Calculated properties

r2SCAN+rVV10 gives the band of the antisymmetric deformation of CH3 bonded to Si (6 modes per cell) at the reacting site after the step O-H* + SiMe3Cl → O-SiMe3* + HCl on hydroxylated (1̄11) surface of monoclinic HfO₂ with 2.3 terminal OH/nm² and 2.3 bridging OH/nm² (1.3 nm² cell) (remark: such values missed their lab check in r2SCAN+rVV10; the product may have lower forms) a min. harmonic freq. in the band of 1438 cm^-1, a harmonic vibrational frequency of the band's highest mode of 1483 cm^-1, a ν̃_harm (E ⊥ surface) of 1462 cm^-1 and a harmonic wavenumber for an electric field parallel to the surface of 1455 cm^-1.
transition-state theory on optB88-vdW//r2SCAN+rVV10 predicts that the reaction N-H* + HfCp(NMe2)3 → N-Hf(C5H5)(NMe2)2* + HNMe2 (HfCp(NMe2)3 = (cyclopentadienyl)tris(dimethylamido)hafnium) at a full inhibitor layer of pivalic acid (bound by tBuCOOH + NH2* → C5H9O2* + NH3; 3.4 per nm²), less one molecule per cell, on amorphous Si₃N₄ with 4.3 NH₂ and 4.3 NH per 100 Å² of surface (1.16 nm² cell, gas at 10 Pa) (remark: not checked against measurements; from a constrained structure, not a true saddle; its edge-sharing tetrahedra may be unusually reactive; one patch of a glass that a learned potential made; the final products' energy is unknown; the slab has a lower form; with estimated vibrations) has a log10 of the net rate per site in s⁻¹ at 150 °C, ignoring competing reactions of -38.1, a log10 of the net rate per site in s⁻¹ at 250 °C, ignoring competing reactions of -31.6 and a log10 of the net rate per site in s⁻¹ at 350 °C, ignoring competing reactions of -27.2.
transition-state theory on rev-vdW-DF2//r2SCAN+rVV10 predicts that the etch step (*O)2SiF2 + ClF3(g) → (*O)SiF3 + *OClF2 (ClF3 breaking the Si-O back bond; once the site has reacted with 1 HF) on low-cristobalite SiO₂(101) surface with 4.9 F per 100 Å² (1.63 nm² cell) (remark: r2SCAN+rVV10 missed its lab check on barriers; a lower path may exist) has a log₁₀[r(1 Torr, 25 °C)/s⁻¹] for reaction from the gas phase (r per free site) of -9.2, a log₁₀[r(1 Torr, 250 °C)/s⁻¹] for reaction from the gas phase (r per free site) of -5.1, a log₁₀[r(1 Torr, 600 °C)/s⁻¹] for reaction from the gas phase (r per free site) of -2.7, a log10 of the forward rate constant (s⁻¹) at 25 °C, starting from the adsorbed reactant of -1.7, a log10 of the forward rate constant (s⁻¹) at 250 °C, starting from the adsorbed reactant of 3.7 and a log10 of the forward rate constant (s⁻¹) at 600 °C, starting from the adsorbed reactant of 6.6.
HSE06 gives the indium–indium complex (In_Si–In_Si) in diamond cubic Si [Fd3̄m, No. 227] (charge -1, spin 1/2, about D3d symmetry, nucleus: Si with 3 Si at 2.33 to 2.34 Å and 1 In at 2.51 Å, 2.51 Å from the atom with the most spin, mean of 6 alike) (remark: the isotropic part lacks core polarization) an eigenvalue of A(²⁹Si) closest to zero of -1.09 MHz, a ²⁹Si A-tensor principal component of second-largest magnitude of -1.71 MHz and a largest-magnitude principal value of the ²⁹Si hyperfine tensor of -9.96 MHz.
HSE06 on r2SCAN+rVV10 geometries gives titanium-doped ZrO₂, monoclinic P21/c polymorph, 18.8% cation-site doping (stress-free, one quasi-random Zr26Ti6O64 cell) (remark: not checked against measurements) a calculated E_g (counting any defect levels) of 4.56 eV.
HSE06 gives interstitial C in monoclinic ZrO2 [P21/c] (charge +1, spin 1/2, about C1 symmetry, nucleus: Zr with 7 O at 2.07 to 2.37 Å and 1 C at 2.34 Å, 2.34 Å from the atom with the most spin) (remark: this charge is never the stable one) an e²qQ/h (⁹¹Zr) of 17.8 MHz, a η_Q of 0.72, an atomic spin population (Voronoi partitioning) of -0.006 electrons, a s-projected spin magnetization within the atom's PAW sphere of -0.002 electrons and a N_d↑ − N_d↓ in the atom's PAW sphere of -0.005 electrons.
r2SCAN+rVV10//rev-vdW-DF2 predicts that the reaction Co(Me-amd)* → Co* + Me-amd* on Co/Si-terminated CoSi(100) (Me-amd: N,N'-dimethylacetamidinate) (remark: the same calculation in rev-vdW-DF2 missed its lab check; the energy of spin polarization is rev-vdW-DF2's; the slab's lower magnetic state isn't used) has an activation energy from the adsorbed reactant of 0.73 eV.
LDA predicts that layered hexagonal (held flat) AlN (clamped to the wurtzite phase's (0001) plane at 0% biaxial strain) (remark: not checked against measurements) has an a of 3.088 Å and a unit-cell parameter c of 4.344 Å.
r2SCAN+rVV10 gives one HCl molecule in a-C:H with 36 at.% H (modeled as C₉₆H₅₄) (at one cell's lowest site, centred 2.78 Å from the nearest atom of the undisturbed glass, closest contact H to C 2.22 Å, at rest) (remark: the glass is a bond-switching model; for the intact gas, which may also react with the glass) a harmonic wavenumber ν̃ of the highest-frequency guest mode in a rigid glass matrix of 2530 cm^-1, a rigid-host harmonic frequency ω of guest mode 2 (in descending order of frequency) of 430 cm^-1, a 3rd highest harmonic frequency of the guest (host atoms fixed) of 400 cm^-1, a 4th highest harmonic vibrational wavenumber of the guest in the rigid glass of 90 cm^-1, a 5th highest harmonic vibrational wavenumber of the guest in the rigid glass of 70 cm^-1 and a 6th highest harmonic vibrational wavenumber of the guest in the rigid glass of 50 cm^-1.
ωB97M-V//r2SCAN+rVV10 gives the reaction Ge2H6(g) + Cl* → GeH3* + GeH3Cl(g) (exchange with a surface group; the two bonds swap partners) at a surface Ge atom next to Si on Cl/Si(001)-(2×1) (2.36 nm² cell) (remark: not checked against measurements; a lower path may exist) an activation energy from the adsorbed state of 2.13 eV, an apparent activation energy (TS relative to the separated reactants) of 1.86 eV and an E_a,rev (from adsorbed products) of 2.33 eV.
RPBE//rev-vdW-DF2 gives adsorbed TaHI₄ + adsorbed H → adsorbed TaI₄ + adsorbed H₂ on Al-terminated Al₃Ta(110) an activation energy relative to the separately adsorbed reactants of 1.17 eV.
PBEsol predicts that anatase TiO2 with 3 Ga for Ti and 3 Ta for Ti in 8 formula units (one quasi-random cell, stress-free, space group P1, the ideal anatase cell's axes a ≤ b) (remark: the same calculation in PBEsol on the r2SCAN+rVV10 structure missed its lab check) has a high-frequency dielectric constant along a of 4.98, an ε_∞ along b of 5.28 and an optical dielectric constant along the c axis of 4.72.
ωB97M-V//ωB97X-D3(BJ) predicts that the gas-phase ion-pair formation e⁻ + GeF2Br → GeFBr⁺ + F⁻ + e⁻ (remark: not checked against measurements) has a thermodynamic threshold energy at 0 K of 10.08 eV.
LAK on r2SCAN geometries predicts that 3.0×10²¹ cm⁻³ B-doped SiC (polytype 4H, P63mc, Si-site dopant fraction 6.25%) (periodic array of neutral dopants, site beside 4 C (hexagonal), at the undoped r2SCAN lattice, site symmetry 3m, no spin-orbit coupling) (remark: the same calculation in HSE06 missed its lab check; another form is close in energy, and other methods may prefer it) has an optical m* (undoped host, RBA, same hole density p) of 1.12 mₑ and an unscreened Drude plasma frequency of the pure host with equivalent rigid-band hole doping of 1.93 eV.
RPBE//rev-vdW-DF2 gives adsorbed CO₂ on Ni/Si-terminated NiSi(111) (remark: the same calculation in rev-vdW-DF2 missed its lab check) an adsorption energy ΔE_ads (exothermic negative) of -0.30 eV and an E_f [H₂O(g)/CH₄(g)/H₂(g) reference] of 1.72 eV.
rev-vdW-DF2 gives AsH₃(ads) on TiN(111) with oxygen termination (1 ML, next nitrogen sites) and an H:O ratio of 1:3 in the terminating layer, H being bound to O (coverage 1.08 per nm², intact) (remark: not checked against measurements; an idealized termination) an adsorbate binding energy E_b (more negative = stronger binding) of -0.31 eV.